DFT results

LAK on r2SCAN geometries predicts that an O atom (bonded to 3 In and 1 Ga at 1.92 to 2.34 Å) in amorphous In-Ga oxide (In:Ga = 2:1) (defect-free, quenched sample 4) (remark: such values missed their lab check; a learned potential made the glass) has a ¹⁷O C_Q of 3.19 MHz.